{"compound": "rock-salt MgO with 2 Zn for Mg in 16 formula units", "system": "one quasi-random cell, stress-free", "method": "DFT-PBEsol", "remark": "not checked against measurements", "energy with respect to 0.875 rock-salt MgO + 0.125 wurtzite ZnO [meV per formula unit]": 22.9}
{"compound": "clean (101̄0)-oriented GaN surface", "system": "surface N atom (bonded to 3 Ga, and to C of the adsorbate; 0.1 Å below the adsorbate-free surface's top heavy atom) beside intact adsorbed CoCp(CO)2, surface concentration Γ = 1.01 nm⁻²", "method": "PBEsol ΔSCF on r2SCAN+rVV10 geometries", "remark": "its lab check passed, but had no case like this", "EB(N 1s) (adsorbate-free surface E_vac = 0, calibrated to one experimental line) [eV]": 402.91, "nitrogen 1s core-electron binding energy shift (ΔCEBE) from the same level in the substrate [eV]": 0.83}
{"compound": "H₃O⁺-mediated Si–O bond hydrolysis in Si(OH)₃–OSi(OH)₂F (SiO₂ cluster model) in aqueous solution", "system": "associative attack at 1 molar etchant, with 3 more water molecules included explicitly", "method": "PBE0-D3(BJ)/SMD//B3LYP-D4", "remark": "this method missed its lab check; a structure keeps a stray imaginary mode; probably too high, as the hydronium must stay beside the bond", "G(TS3, Si-O breaking + H transfer) − G(separated reactants) at 25 °C [kJ/mol]": 89.7}
{"compound": "amorphous In-Zn oxide (In:Zn = 2:1)", "system": "In atom (bonded to 5 O at 2.08 to 2.29 Å), defect-free, quenched sample 7", "method": "r2SCAN with semicore states", "remark": "such values missed their lab check, which had only other elements; a learned potential made the glass", "¹¹⁵In quadrupole coupling C_Q (eQV_zz/h) [MHz]": -156}
{"compound": "polar orthorhombic (Pca21) Hf₀.₅Zr₀.₅O₂ with Y on 3.12% of the cation sites and F on 1.56% of the anion sites", "system": "0 GPa, Zr₁₆Hf₁₅YO₆₃F quasirandom supercell, single configuration", "method": "DFT (LDA)", "remark": "not checked against measurements", "ε∞ (mean)": 5.27}
{"compound": "the first intermediate in the aqueous cleavage of the Si-C bond of SiF3-CH2F (a cluster model of a low-k film, as made or after a plasma) by acid hydrolysis with H3O⁺", "system": "3 further explicit waters, etchant at 1 mol/L, associative path; at this point: adduct", "method": "ωB97M-V/SMD//B3LYP-D4", "Si-C Wiberg bond order (bond to the leaving group)": 0.75, "q_IAO(central Si) [e]": 1.94, "intrinsic atomic orbital (IAO) charge of the departing carbon [e]": -0.39, "WBI of the newly formed Si–O bond": 0.39}
{"compound": "baddeleyite-type HfO₂", "system": "(Ti_Hf + Oᵢ) complex, charge +1, spin 1/2, about C1 symmetry, nucleus: Hf with 8 O at 2.08 to 2.35 Å, 2.17 Å from the atom with the most spin", "method": "DFT-HSE06", "integrated spin magnetization in the atom's Voronoi volume [electrons]": -0.012, "integrated p spin density inside the atomic PAW sphere [electrons]": -0.001, "d-projected spin magnetization within the atom's PAW sphere [electrons]": -0.012}
{"compound": "4H-SiC", "system": "(N_C + Sc_Si) complex, ground-state configuration in each charge state", "method": "DFT-HSE06", "remark": "not checked against measurements", "lowest principal value of the force dipole tensor at defect charge q = 0 (positive when it dilates the crystal) [eV]": 3.6, "second-largest principal component of the elastic dipole tensor for charge state 0 (positive if the defect expands the lattice) [eV]": 9.5, "highest principal component of the elastic dipole tensor, P_max (charge state 0, positive for expansion of the host) [eV]": 15.0}
{"compound": "reaction Ni(CH2CHCH2)(Cp)* + H* → Ni(Cp)* + CH3CHCH2* on Al-terminated NiAl(100)", "method": "harmonic transition-state theory on r2SCAN+rVV10//rev-vdW-DF2", "remark": "the same calculation in rev-vdW-DF2 missed its lab check on barriers; no saddle was found on the path", "log10(kf/s⁻¹) at 200 °C, per site at unit coverages": 3.3, "log10(kf/s⁻¹) at 300 °C, per site at unit coverages": 5.0, "log10(kf/s⁻¹) at 400 °C, per site at unit coverages": 6.3, "log10 kb (s⁻¹ per site, unit coverages) at 300 °C": -2.7}
{"compound": "adsorbate-free Pd(111) surface", "system": "ordered monolayer of the phosphonic acid C6H7O3P (R-PO(OH)2 → RPO3H* + ½ H2, R = phenyl)", "method": "BEEF-vdW on rev-vdW-DF2 geometries", "remark": "this kind of calculation missed its lab check; r2SCAN+rVV10's magnetism here may be an artefact; at one density or more, without spin, though the layer may be magnetic", "surface density that minimises the energy per adsorbed molecule (3.81, 4.36 and 5.09 compared) [molecules/nm²]": 3.81}
{"compound": "ZnO:As (P6₃mc) with [As] = 5.9×10²⁰ cm⁻³ (1.39% of Zn sites)", "system": "periodic array of neutral dopants, undoped r2SCAN lattice, site symmetry m, no SOC", "method": "DFT-r2SCAN", "remark": "not checked against measurements; another form is close in energy, and other methods may prefer it", "dopant-induced shift of the lowest CBM sublevel [eV]": -0.988, "spectral weight (split conduction band edge, lowest level) [%]": 14, "shift with doping of the next-to-lowest level of the split conduction band minimum (CBM) [eV]": 0.154, "spectral weight of the second-lowest sublevel of the split CBM [%]": 84}
{"compound": "the gas-phase dissociative ionization e⁻ + GaCl2(SMe) → GaCl2 + SMe⁺ (rearranged) + 2 e⁻", "method": "CCSD(T)//ωB97X-D3(BJ)", "remark": "not checked against measurements", "thermodynamic threshold (T = 0 K) [eV]": 11.22}
{"compound": "dimerized (100) surface of Si₀.₅Ge₀.₅ with (2×1) periodicity and one chlorine atom adsorbed on each dimer atom", "system": "N atom (bonded to 2 C and Hf; one of 3 alike) of intact adsorbed Hf(NMe2)4, surface concentration Γ = 0.82 nm⁻²", "method": "HSE06 ΔSCF on r2SCAN+rVV10 geometries", "remark": "not checked against measurements; one random arrangement of the alloy; at best metastable, as a reacted form is lower", "N 1s binding energy minus that of N bonded to 2 C and one Hf in Hf(NMe2)4 gas [eV]": 0.19}
{"compound": "AlN", "system": "(C_N + Zr_Al) complex, charge -1, spin 1/2, about Cs symmetry, nucleus: Al with 4 N at 1.84 to 1.90 Å, 3.22 Å from the atom with the most spin, mean of 2 alike", "method": "DFT-HSE06", "²⁷Al nuclear quadrupole coupling constant (NQCC) [MHz]": -2.84, "quadrupole asymmetry parameter": 0.71, "integrated spin magnetization in the atom's Voronoi volume [electrons]": 0.011, "Ns↑ − Ns↓ in the atom's PAW sphere [electrons]": 0.005, "integrated p spin density inside the atomic PAW sphere [electrons]": 0.005, "d-projected spin magnetization within the atom's PAW sphere [electrons]": 0.001}
{"compound": "tetragonal rutile SnO₂", "system": "Tc_Sn, ground-state configuration in each charge state", "method": "DFT-HSE06", "remark": "the supercell may bias an open shell's anisotropy; not checked against measurements", "change in charged-state formation energy at EF = VBM, q = +1, hydrostatic ΔV/V = -1.5% [meV]": -99, "change in charged-state formation energy at EF = VBM, q = +1, hydrostatic ΔV/V = +1.5% [meV]": 93, "formation energy at -2% (001) biaxial strain relative to the unstrained crystal, charge state +1, Fermi level at the valence band maximum [meV]": -192, "formation energy at +2% (001) biaxial strain relative to the unstrained crystal, charge state +1, Fermi level at the valence band maximum [meV]": 140, "ΔE^f (q = +1, EF = Ev, σ ∥ [100], ε = -1%) [meV]": -20, "ΔE^f (q = +1, EF = Ev, σ ∥ [100], ε = +1%) [meV]": 15}
{"compound": "H/Mo₃Si(110) (adatom, Si-terminated surface, preadsorbed O at 5.9 nm⁻²)", "system": "slab cell with a surface area of 1.35 nm²", "method": "r2SCAN+rVV10//rev-vdW-DF2", "remark": "the same calculation in rev-vdW-DF2 missed its lab check on clean surfaces", "formation energy referenced to gas-phase H₂ [eV]": -0.09, "change in adsorption energy relative to the clean surface (positive = weaker binding) [eV]": 0.05}
{"compound": "atomic N on ferromagnetic Ni(111) facets", "system": "2.1 N/nm², most stable site", "method": "rev-vdW-DF2", "signed vertical distance of N above the clean slab's top atoms [Å]": 1.09, "distance from the nitrogen atom to its nearest nickel neighbor [Å]": 1.76, "QTAIM charge of N [e]": -0.72, "Δm of the slab [μ_B]": -1.5}
{"compound": "Nb-O bond-breaking step in wet etching of Nb₂O₅ (modeled by the NbO(OH)₂-ONbO(OH)₂ cluster) by liquid water", "system": "+3 explicit H2O, pure H2O, hydrolysis", "method": "ωB97M-V/SMD//B3LYP-D4", "remark": "this method missed its lab check; includes the metal's uptake of water; the metal may hold too few waters; forms with a further bridge, which can be much lower, were left out", "free energy of the pre-reaction complex with respect to the isolated reactants at 25 °C [kJ/mol]": -39.5, "transition-state Gibbs energy with respect to the separated reactants (Nb–O scission, 25 °C) [kJ/mol]": 2.9, "G_rel of the product complex (25 °C, reference: infinitely separated reactants) [kJ/mol]": -9.1}
{"compound": "the second transition state in the aqueous cleavage of the Si-C bond of Si(OSiH3)(OH)2-CH3 (a cluster model of a low-k organosilicate) by F⁻ with NH4⁺", "system": "3 further explicit waters, etchant at 1 mol/L, its parts already together, associative path; at this point: Si-C breaks and H transfer", "method": "B3LYP-D4/C-PCM", "interatomic distance r(Si-C) for the bond to the departing group [Å]": 2.471, "imaginary frequency magnitude [cm-1]": 1197}
{"compound": "Si₂Cl₆* on Ni/Si-terminated NiSi(111) precovered with 1.7 CH₂CHCH₂/nm²", "system": "slab cell with a surface area of 1.16 nm²", "method": "RPBE//rev-vdW-DF2", "remark": "the same calculation in rev-vdW-DF2 missed its lab check on clean surfaces", "adsorption energy, with more negative values meaning stronger binding [eV]": 0.47, "change in adsorption energy relative to the clean surface (positive = weaker binding) [eV]": 0.08}
{"compound": "SiOₓ (amorphous, x = 1.75, cell formula Si₄₀O₇₀)", "system": "one HF molecule, at the bottleneck in one periodic cell, closest contact 2.05 Å between H of the gas and O of the glass, opening centred 2.72 Å from the nearest atom of the undisturbed structure", "method": "rev-vdW-DF2 on r2SCAN+rVV10 geometries", "remark": "not checked against measurements; the glass is a bond-switching model", "Ea for permeation (highest transition state on the easiest route through the glass vs. the free gas) [eV]": -0.17, "diffusion barrier (highest point on the lowest-barrier path through the glass, relative to the lowest-energy site) [eV]": 0.40}
{"compound": "unsupported (1̄11) nanosheet comprising 6 cationic layers of m-ZrO₂ (P21/c)", "system": "bare, doped with 1 Al for Zr and 1 F for O per 44 Å² cell, dopants in the middle layers", "method": "LDA on r2SCAN+rVV10 geometries", "remark": "not checked against measurements", "solution energy per aluminum atom, corundum and HF in, monoclinic ZrO₂ and H₂O out [eV per Al]": 0.433, "absolute difference in vacuum-level step between the doped and undoped films [eV]": 0.03}
{"compound": "Sn-doped InAlP₂ (P-4m2, 3.12% of Al sites substituted, 3.4×10²⁰ cm⁻³)", "system": "ordered alloy, periodically repeated neutral dopants, lattice constants fixed at the undoped r2SCAN values, no SOC", "method": "DFT-r2SCAN", "remark": "not checked against measurements; its carriers are neither clearly free nor bound", "theoretical change in Eg with doping (host-like valence edge to host-like conduction edge) [eV]": -0.004}
{"compound": "the Σ99 (771)[1-10] symmetric tilt grain boundary in fcc Cu", "system": "pulled along its normal at 0 K with the lateral lattice held, 66-site bicrystal 2.5 Å across at its narrowest with boundaries 12 Å apart, 450 eV cutoff, strain counted from the clean bicrystal's length, tension positive", "method": "RPBE", "remark": "a lower structure of the boundary exists; not fully relaxed; a rearranged structure's, as it has already given way in part", "tensile stress at 21% strain [GPa]": 10.4, "tensile stress at 24% strain [GPa]": 10.3, "tensile stress at 27% strain [GPa]": 10.6}
{"compound": "interstitial B at the Al-terminated θ-CuAl₂(001)/N-terminated WC-type TaN(0001) coincidence interface", "system": "1.08 nm² of interface per solute atom, surface cell ratio 3:15, relative rotation 15°, residual TaN strain 0.1% / -3.7%", "method": "DFT-r2SCAN", "remark": "this method missed its lab check; an idealized interface, with no sites tried inside the TaN; may depend strongly on the coverage; the conductor would break within itself first; the fracture surfaces are metastable", "Rice-Wang change in work of separation per solute atom, solute on the CuAl₂ fracture surface (negative if embrittling) [eV]": -0.30, "change in Griffith work of interfacial separation due to the solute, per unit area, solute on the CuAl₂ free surface after cleavage [J m-2]": -0.04}
{"compound": "amorphous In-Zn oxide (In:Zn = 1:2)", "system": "O atom (bonded to 2 In and 2 Zn; 3.31 Å from the defect) at an O vacancy (charge +2; the missing O was bonded to 3 Zn; nearest metals Zn at 2.1 Å, Zn at 2.2 Å, Zn at 2.8 Å, Zn at 2.8 Å and Zn at 3.2 Å)", "method": "LAK on r2SCAN geometries", "remark": "such values missed their lab check; a learned potential made the glass", "C_Q(¹⁷O) [MHz]": -2.00}
{"compound": "C₂H₄ adsorbed on single-layer WS₂ without a substrate", "system": "intact molecule, surface coverage 0.72 nm^-2", "method": "r2SCAN+rVV10", "E_def,surf [eV]": 0.00, "adsorbate deformation energy [eV]": 0.00, "E_int between the deformed adsorbate and surface [eV]": -0.19, "change in nonlocal dispersion energy on adsorption [eV]": -0.14, "adsorption ΔZPE [eV]": 0.02, "highest adsorbate harmonic frequency [cm-1]": 3216}
{"compound": "CH₃OH(a) → CH₂OH(a) + H(a) on Rh(111) precovered with 1.3 hexafluoroacetylacetonato ligands/nm²", "system": "1.57 nm² cell, hfac: hexafluoroacetylacetonate", "method": "harmonic transition-state theory on RPBE//rev-vdW-DF2", "remark": "any barrier to entering the layer is left out", "common logarithm of the reaction probability per surface collision from the gas phase at 300 °C, layer blocking not included": -9.0}
{"compound": "rock-salt PbSe", "space_group": "Fm-3m", "system": "Y on Pb's site, with the pure elements as reservoirs", "method": "DFT-HSE06", "remark": "a hybrid suits this metal reservoir poorly; not checked against measurements", "formation energy for EF in the middle of the band gap [eV]": -3.91, "equilibrium charge state for a mid-gap Fermi level [e]": 1, "ΔEf(q = +1) with the Fermi energy at the VBM [eV]": -4.27}
{"compound": "clean rutile TiO₂(110) slab", "system": "ordered monolayer of the sulfonic acid C4H10O3S (R-SO3H → RSO3* + H*, R = butyl, H* on a surface anion), molecular coverage 5.23 nm⁻², 2 per periodic cell", "method": "r2SCAN+rVV10 on rev-vdW-DF2 geometries", "remark": "this kind of calculation missed its lab check; sensitive to the slab's thickness; such changes were mostly too negative; not every molecule is bonded to the surface; protons moved, so the layer isn't quite the equation's product", "vacuum level shift ΔE_vac on coating, excluding band bending [eV]": -1.28}
{"compound": "BN", "space_group": "F-43m", "system": "interstitial B, charge -1, Cs but nearly C2v symmetry", "method": "HSE06 at r2SCAN's lattice", "length of the defect's B-N bond [Å]": 1.319}
{"compound": "the aqueous cleavage of the In-P bond of In(OH)2(H2O)-PH2 (a cluster model of InP) by OH⁻", "system": "no further explicit waters, etchant at 1 mol/L, hydrolysis", "method": "r2SCAN-D4/SMD//B3LYP-D4", "remark": "this method missed its lab check; includes the metal's uptake of water; the metal may hold too few waters; with so few waters the separated reactants lie too high, so the etchant seems too reactive", "free energy of the pre-reaction complex with respect to the isolated reactants at 25 °C [kJ/mol]": -83.4, "relative Gibbs free energy of TS1 (In-O bond making, In-P bond breaking, 25 °C, separated reactants = 0) [kJ/mol]": 16.5, "free energy of the intermediate referenced to the isolated reactants, bond broken with no new group other than water on the metal, T = 25 °C [kJ/mol]": 10.6, "G_rel of the product complex (25 °C, reference: infinitely separated reactants) [kJ/mol]": -48.9}